DFT results

second intermediate in the aqueous cleavage of the Si-H bond of Si(GeH3)3-H (a cluster model of SiGe) by OH⁻, 3 further explicit waters, etchant at 1 mol/L, associative path; at this point: with the bond broken and a new group on the center by B3LYP-D4/C-PCM => Si–H(leaving group) distance 3.439 Å, new Si–O bond length 1.658 Å, ∠(new ligand–central atom–leaving group) 37 °
gaseous SiH3F by PBE0-D3(BJ) => Si-H bond length (central atom to ligand) 1.481 Å, Si-F bond length (central atom to ligand) 1.601 Å, IAO atomic charge at the Si centre 1.01 e, QTAIM charge on the central Si 2.88 e
first transition state in the aqueous oxidation of the Si-H bond of SiHF2-H by peracetic acid, 3 further explicit waters, etchant at 1 mol/L, multistep oxidation; at this point: Si-O forms and H transfer by B3LYP-D4/C-PCM => Si–H(leaving group) distance 1.473 Å, magnitude of the unstable-mode frequency 349 cm-1, incipient Si–O bond length 2.046 Å, angle of the bond being formed to the leaving-group bond 79 °
intermediate in the aqueous oxidation of the Si-H bond of Si(SiH3)(CH3)(OH)-H (a cluster model of silicon with carbon) by peracetic acid, 3 further explicit waters, etchant at 1 mol/L, multistep oxidation; at this point: adduct by B3LYP-D4/C-PCM => Si–H(leaving group) distance 1.491 Å
oxidative addition reaction CoCl2 + SiH4 → CoH(SiH3)Cl2 in the gas phase by ωB97X-D3(BJ) (remark: a species has a lower, rearranged form; a species is a high-lying sextet, not what would really form) => d(Si–H) of the broken bond in the product 3.75 Å, Si-H Mayer BO (cleaved bond, product) 0.00, Co-Si distance in the product (new bond) 2.73 Å, MBO of the newly formed Co–Si bond in the product 0.41, Co-H distance in the product (new bond) 1.65 Å, MBO of the newly formed Co–H bond in the product 0.72
transition state for the gas-phase protolysis reaction SiH2I2 + N2H4 → SiHI2NHNH2 + H2, singlet path by ωB97X-D3(BJ) => interatomic distance R(Si-H) of the cleaving bond 1.82 Å, Si-H Mayer bond order (breaking bond) 0.50, interatomic distance R(H-N) of the cleaving bond 1.27 Å, H-N Mayer bond order (breaking bond) 0.41, d(Si–N) of the forming bond 1.85 Å, Mayer bond order of the forming Si-N bond 0.89
gaseous SiH2(OiPr)⁺, singlet, cation of: dihydrido(isopropoxo)silicon by ωB97X-D3(BJ) => distance from central Si to ligand H 1.470 Å, Si–O distance 1.552 Å, θ(H–Si–H) 122 °, smallest angle between Si–H and Si–O bonds at the same Si atom 115 °, maximum H-Si-O angle 122 °
the gas-phase oxidative addition Ru(C6H6) + SiH4 → RuH(C6H6)(SiH3) by ωB97X-D3(BJ) => R_Si–H (reacting bond in reactant 2) 1.48 Å, Si–H Mayer bond order in the second reactant (reacting bond) 0.96, net atomic charge of Si in the second reactant from Hirshfeld analysis 0.29 e
the intermediate in the aqueous oxidation of the Si-H bond of Si(GeH3)(OH)2-H (a cluster model of SiGe) by HO2⁻, 3 further explicit waters, etchant at 1 mol/L, multistep oxidation; at this point: adduct by B3LYP-D4/C-PCM => Si–H(leaving group) distance 1.489 Å
first transition state in the aqueous cleavage of the Si-H bond of Si(OH)F2-H by HF2⁻, 3 further explicit waters, etchant at 1 mol/L, associative path; at this point: Si-F forms by B3LYP-D4/C-PCM => Si–H(leaving group) distance 1.458 Å, magnitude of the unstable-mode frequency 56 cm-1, incipient Si–F bond length 2.405 Å, angle of the bond being formed to the leaving-group bond 74 °
the transition state of the gas-phase ligand exchange SiH3N(CH3)2 + SiH3N(CH3)2 → SiH2(N(CH3)2)2 + SiH4, singlet path by ωB97X-D3(BJ) => d(Si–H) of the forming bond 1.63 Å, Mayer bond order of the forming Si-H bond 0.57
first intermediate in the aqueous cleavage of the Si-H bond of Si(OSiH3)3-H (a cluster model of silicon's native oxide) by OH⁻, 3 further explicit waters, etchant at 1 mol/L, associative path; at this point: adduct by B3LYP-D4/C-PCM => Si–H(leaving group) distance 1.487 Å
metathesis reaction SiH(CH3)3 + AlH3 → SiH2(CH3)2 + AlH2(CH3) in the gas phase by ωB97X-D3(BJ) => r(Si–H) for the bond formed in the first product 1.49 Å, Mayer bond order of the first product's new silicon–hydrogen bond 0.95, Hirshfeld charge of Si in the first product 0.34 e, interatomic distance R(Al-C) of the newly created bond in the second product 1.95 Å, Mayer bond order of the second product's new aluminum–carbon bond 1.07, Hirshfeld charge at the Al center of the second product 0.52 e
the second transition state in the aqueous cleavage of the Si-H bond of Si(SiH3)F2-H (a cluster model of silicon) by water, 3 further explicit waters, in pure water, associative path; at this point: Si-H breaks and H transfer by B3LYP-D4/C-PCM => Si–H(leaving group) distance 1.749 Å, magnitude of the unstable-mode frequency 681 cm-1
second transition state in the aqueous cleavage of the Si-H bond of Si(SiH3)(NH2)(OH)-H (a cluster model of silicon with nitrogen) by HF, 3 further explicit waters, etchant at 1 mol/L, associative path; at this point: Si-H breaks and 3 H transfers by B3LYP-D4/C-PCM => Si–H(leaving group) distance 1.671 Å, magnitude of the unstable-mode frequency 828 cm-1
gaseous Si3H8 by PBE0-D3(BJ) => Si-H bond length 1.49 Å, Si-Si distance 2.34 Å
second transition state in the aqueous cleavage of the Si-H bond of Si(SiH3)2F-H (a cluster model of silicon) by water, 3 further explicit waters, in pure water, associative path; at this point: Si-H breaks and H transfer by B3LYP-D4/C-PCM => Si–H(leaving group) distance 1.829 Å, magnitude of the unstable-mode frequency 919 cm-1
intermediate in the aqueous cleavage of the Si-H bond of SiH3-H by F⁻, 3 further explicit waters, etchant at 1 mol/L, associative path; at this point: adduct by B3LYP-D4/C-PCM => Si–H(leaving group) distance 1.569 Å, new Si–F bond length 1.902 Å, ∠(new ligand–central atom–leaving group) 178 °
gaseous SiH3(OPh) by PBE0-D3(BJ) => Si-H bond length (central atom to ligand) 1.485 Å, Si-O bond length (central atom to ligand) 1.654 Å, IAO atomic charge at the Si centre 0.89 e, QTAIM charge on the central Si 2.86 e
the second transition state in the aqueous cleavage of the Si-H bond of Si(GeH3)(SiH3)2-H (a cluster model of SiGe) by water, 3 further explicit waters, in pure water, associative path; at this point: Si-H breaks and 2 H transfers by B3LYP-D4/C-PCM => Si–H(leaving group) distance 1.772 Å, magnitude of the unstable-mode frequency 760 cm-1
gas-phase proton-transfer reaction SiH2I2 + HCOOH → SiHI2OCHO + H2 by ωB97X-D3(BJ) => r(Si–H) of the reacting bond in the first reactant 1.48 Å, Mayer bond order of the reacting Si-H bond in the first reactant 0.94, Hirshfeld charge of Si in the first reactant 0.24 e, R_H–O (reacting bond in reactant 2) 0.97 Å, H–O Mayer bond order in the second reactant (reacting bond) 0.95
gaseous SiH2(OH), name: dihydrido(hydroxo)silicon by ωB97X-D3(BJ) => distance from central Si to ligand H 1.486 Å, Si–O distance 1.656 Å, θ(H–Si–H) 110 °, smallest angle between Si–H and Si–O bonds at the same Si atom 106 °, maximum H-Si-O angle 111 °
bimolecular gas-phase abstraction step O + SiH2Cl2 → SiHCl2 + OH by ωB97X-D3(BJ) => r(Si–H) of the reacting bond in the first reactant 1.47 Å, Mayer bond order of the reacting Si-H bond in the first reactant 0.94, Hirshfeld charge of Si in the first reactant 0.35 e
gas-phase proton-transfer reaction SiH2Cl2 + CH3CH(CH3)OH → SiHCl2OCH(CH3)2 + H2 by ωB97X-D3(BJ) => r(Si–H) of the reacting bond in the first reactant 1.47 Å, Mayer bond order of the reacting Si-H bond in the first reactant 0.94, Hirshfeld charge of Si in the first reactant 0.35 e, R_H–O (reacting bond in reactant 2) 0.96 Å, H–O Mayer bond order in the second reactant (reacting bond) 0.98
gaseous SiHFClI⁻, doublet, anion of: chlorofluoroiodosilane by ωB97X-D3(BJ) => Si–H distance 1.494 Å, Si–F distance 1.631 Å, Si–Cl distance 2.214 Å, Si–I distance 2.742 Å, Cl–Si–F angle 98 °, Cl–Si–H angle 98 °
intermediate in the aqueous oxidation of the Si-H bond of Si(OH)-H on an edge of a ten-atom cage cut from silicon and capped with H, as on a (100) face (a cluster model of silicon) by HO2⁻, 3 further explicit waters, etchant at 1 mol/L, multistep oxidation; at this point: adduct by B3LYP-D4/C-PCM => Si–H(leaving group) distance 1.557 Å
the transition state of the gas-phase ligand exchange SiH2Cl2 + SiH2I2 → SiHCl2I + SiH3I, singlet path by ωB97X-D3(BJ) => interatomic distance R(Si-H) of the cleaving bond 1.59 Å, Si-H Mayer bond order (breaking bond) 0.49, interatomic distance R(Si-I) of the cleaving bond 2.76 Å, Si-I Mayer bond order (breaking bond) 0.63, d(Si–I) of the forming bond 2.85 Å, Mayer bond order of the forming Si-I bond 0.53
the second transition state in the aqueous oxidation of the Si-H bond of SiH2(GeH3)-H (a cluster model of SiGe) by peracetic acid, 3 further explicit waters, etchant at 1 mol/L, multistep oxidation; at this point: H-O forms, Si-H breaks, O-O breaks and H transfer by B3LYP-D4/C-PCM => Si–H(leaving group) distance 1.557 Å, magnitude of the unstable-mode frequency 582 cm-1
intermediate in the aqueous cleavage of the Si-H bond of Si(SiH3)(CH3)(OH)-H (a cluster model of silicon with carbon) by HF2⁻, 3 further explicit waters, etchant at 1 mol/L, associative path; at this point: adduct by B3LYP-D4/C-PCM => Si–H(leaving group) distance 1.488 Å, new Si–F bond length 1.779 Å, ∠(new ligand–central atom–leaving group) 90 °
the transition state of the gas-phase oxidative addition IrCp(CO) + SiH4 → IrH(SiH3)Cp(CO), triplet path by ωB97X-D3(BJ) => interatomic distance R(Si-H) of the cleaving bond 1.67 Å, Si-H Mayer bond order (breaking bond) 0.61, d(Ir–Si) of the forming bond 2.40 Å, Mayer bond order of the forming Ir-Si bond 0.60, d(Ir–H) of the forming bond 1.75 Å, Mayer bond order of the forming Ir-H bond 0.37
the gas-phase insertion SiH3N(CH3)2 + SiF2 → CH3N(CH3)SiH2SiHF2 by ωB97X-D3(BJ) => d(Si–H) of the broken bond in the product 3.33 Å, Si-H Mayer BO (cleaved bond, product) 0.00, Si-Si distance (new bond in the product) 2.34 Å, Si-Si Mayer bond order (new bond in the product) 0.91, Si-H distance in the product (new bond) 1.48 Å, MBO of the newly formed Si–H bond in the product 0.93
first transition state in the aqueous oxidation of the Si-H bond of Si-H on the dimer of a nine-atom cage cut from Si(100) and capped with H (a cluster model of silicon) by H2O2, 3 further explicit waters, etchant at 1 mol/L, multistep oxidation; at this point: Si-O forms and 2 H transfers by B3LYP-D4/C-PCM => Si–H(leaving group) distance 1.494 Å, magnitude of the unstable-mode frequency 80 cm-1, incipient Si–O bond length 2.161 Å, angle of the bond being formed to the leaving-group bond 80 °